First-principles data

| compound | space group | case | theory | remark | result |
|---|---|---|---|---|---|
| delta′-NbN | P63/mmc | started as P63/mmc (form 2) | LDA | - | density of electronic states g(E) within roughly 0.2 eV on either side of the Fermi level 0.207 states/eV per atom; mean carrier speed at the Fermi energy 4.586 10⁵ m/s |
| orthorhombic WP2 | - | -0.5% (100) biaxial strain | PBE | - | density of electronic states g(E) within roughly 0.2 eV on either side of the Fermi level 0.189 states/eV per atom; strain energy 0.972 meV/atom; average in-plane normal stress (+ tensile, − compressive) -2.121 GPa |
| W2Si3C5 | I-4m2, tetragonal | -2% (001) biaxial strain | PBEsol | doubtful: the average over energy may be far from the value at the Fermi level itself, and can even change the other way | density of electronic states g(E) within roughly 0.2 eV on either side of the Fermi level 0.366 states/eV per atom |
| TiTaRuAl | F-43m, cubic | P = 2 GPa | PBE | - | density of electronic states g(E) within roughly 0.2 eV on either side of the Fermi level 1.354 states/eV per atom; mean carrier speed at the Fermi energy 2.414 10⁵ m/s |
| PtNi3Si4 | Pm | +1% biaxial strain in the (001) plane | SCAN | - | density of electronic states g(E) within roughly 0.2 eV on either side of the Fermi level 0.261 states/eV per atom |
| BaSb2 | P21/m, monoclinic | - | PBE | doubtful | density of electronic states g(E) within roughly 0.2 eV on either side of the Fermi level 0.128 states/eV per atom |
| hexagonal NiTe | - | -0.5% (0001) biaxial strain | PBEsol | - | density of electronic states g(E) within roughly 0.2 eV on either side of the Fermi level 0.590 states/eV per atom; mean carrier speed at the Fermi energy 4.954 10⁵ m/s; strain energy 0.558 meV/atom; average in-plane normal stress (+ tensile, − compressive) -1.044 GPa |
| ScCu2 | I4/mmm | +1.6% biaxial strain in the (001) plane | LDA | - | density of electronic states g(E) within roughly 0.2 eV on either side of the Fermi level 0.368 states/eV per atom; mean carrier speed at the Fermi energy 5.190 10⁵ m/s; strain energy 4.190 meV/atom; average in-plane normal stress (+ tensile, − compressive) 2.938 GPa |
| rock-salt NbC | Fm-3m | at 10 GPa | WC | - | density of electronic states g(E) within roughly 0.2 eV on either side of the Fermi level 0.352 states/eV per atom; mean carrier speed at the Fermi energy 8.356 10⁵ m/s; enthalpy relative to the zinc-blende phase -814.4 meV/atom |
| HfMoO4F2 | Pmmm, orthorhombic | P = 2 GPa | PBE | - | density of electronic states g(E) within roughly 0.2 eV on either side of the Fermi level 0.239 states/eV per atom |
| CrNbS2Se2 | P2/m, monoclinic | uniaxial [010] strain of -1.2% | vdW-DF2 | - | density of electronic states g(E) within roughly 0.2 eV on either side of the Fermi level 0.367 states/eV per atom; electron spin polarization in an energy window around EF 15.74 %; highest spin magnetic moment among all atomic sites 2.631 μ_B |
| Hf4CN3 | Cmmm, orthorhombic | - | PBEsol | - | density of electronic states g(E) within roughly 0.2 eV on either side of the Fermi level 0.250 states/eV per atom |
| ThCr2B6 | Immm, orthorhombic | -3% strain along [001], no Poisson relaxation | r2SCAN | - | density of electronic states g(E) within roughly 0.2 eV on either side of the Fermi level 0.312 states/eV per atom; strain energy 16.14 meV/atom; uniaxial stress (+ tensile, − compressive) -18.85 GPa |
| V2OTeI2 | P4mm, tetragonal | P = 2 GPa | r2SCAN+rVV10 | - | density of electronic states g(E) within roughly 0.2 eV on either side of the Fermi level 0.746 states/eV per atom |
| Sn2Si3C4Ge | Cm | - | LDA | - | density of electronic states g(E) within roughly 0.2 eV on either side of the Fermi level 0.107 states/eV per atom |
| TaNbSi2 | R-3m | - | PBE | - | density of electronic states g(E) within roughly 0.2 eV on either side of the Fermi level 0.626 states/eV per atom |
| Mo3Fe3Al2C2 | P-4m2 | at 8 GPa | LAK | - | density of electronic states g(E) within roughly 0.2 eV on either side of the Fermi level 0.540 states/eV per atom; electron spin polarization in an energy window around EF -32.19 %; highest spin magnetic moment among all atomic sites 2.599 μ_B |
| ZrNiSi2 | Pmc21, orthorhombic | (100) biaxial strain, ε∥ = +1.5%, ε⊥ = 0 | PBEsol | - | density of electronic states g(E) within roughly 0.2 eV on either side of the Fermi level 0.573 states/eV per atom; strain energy 7.793 meV/atom; average in-plane normal stress (+ tensile, − compressive) 5.537 GPa |
| AgCu2Al | F-43m, cubic | - | revPBE | - | density of electronic states g(E) within roughly 0.2 eV on either side of the Fermi level 0.277 states/eV per atom; mean carrier speed at the Fermi energy 12.27 10⁵ m/s |
| Ni3Ag2CuSn2 | Pmm2 | - | LAK | - | density of electronic states g(E) within roughly 0.2 eV on either side of the Fermi level 0.489 states/eV per atom |
| Ga4NP2As | R3m, rhombohedral | - | PBE | - | density of electronic states g(E) within roughly 0.2 eV on either side of the Fermi level 0.061 states/eV per atom |
| ordered W0.5Mo0.5Sb | P-6m2, hexagonal | - | rSCAN | - | density of electronic states g(E) within roughly 0.2 eV on either side of the Fermi level 0.425 states/eV per atom; mean carrier speed at the Fermi energy 5.738 10⁵ m/s |
| VWCrN3 | P3m1, trigonal | - | LDA (VWN) | - | density of electronic states g(E) within roughly 0.2 eV on either side of the Fermi level 0.633 states/eV per atom |
| α-Ti | P63/mmc, hexagonal | (10-10) biaxial strain, ε∥ = -2.4%, ε⊥ = 0 | LDA | - | density of electronic states g(E) within roughly 0.2 eV on either side of the Fermi level 1.040 states/eV per atom; mean carrier speed at the Fermi energy 2.622 10⁵ m/s; strain energy 21.46 meV/atom; average in-plane normal stress (+ tensile, − compressive) -7.600 GPa |
| cubic antiperovskite Cu3PdN | - | (110) biaxial strain, ε∥ = +3%, ε⊥ = 0 | WC | - | density of electronic states g(E) within roughly 0.2 eV on either side of the Fermi level 0.115 states/eV per atom; strain energy 21.66 meV/atom |
| Ru2GeSi | Pmn21 | -1% biaxial strain in the (001) plane | LDA | - | density of electronic states g(E) within roughly 0.2 eV on either side of the Fermi level 0.706 states/eV per atom |
| Co2InSb | C2/m, monoclinic | - | PBEsol | - | density of electronic states g(E) within roughly 0.2 eV on either side of the Fermi level 0.752 states/eV per atom |
| L13 Pt3Cu | - | lattice parameters set to Pt3Pd values | LDA | - | density of electronic states g(E) within roughly 0.2 eV on either side of the Fermi level 0.884 states/eV per atom |
| ordered Hf0.5Zr0.5WP2 | Pmm2, orthorhombic | (010) biaxial strain, ε∥ = -2.25%, ε⊥ = 0 | r2SCAN | doubtful | density of electronic states g(E) within roughly 0.2 eV on either side of the Fermi level 0.113 states/eV per atom; strain energy 24.33 meV/atom |
| Sr2TaSnO6 | P4/mmm, tetragonal | P = 5 GPa | PBEsol | - | density of electronic states g(E) within roughly 0.2 eV on either side of the Fermi level 0.212 states/eV per atom |
| BaPd2As2 | P4/mmm | - | PW91 | - | density of electronic states g(E) within roughly 0.2 eV on either side of the Fermi level 0.387 states/eV per atom |
| VTa3Si4 | Pmmm, orthorhombic | - | LDA | - | density of electronic states g(E) within roughly 0.2 eV on either side of the Fermi level 0.472 states/eV per atom |